HSE06 hybrid DFT run on tetragonal Na2TlPS4 [I-42m, tetragonal] finished: calculated direct band gap = 3.884 eV
r2SCAN meta-GGA run on orthorhombic In2AlNP2 [Imm2, orthorhombic], (010) facet, d_slab = 9.8 Å finished: calculated direct band gap = 0.373 eV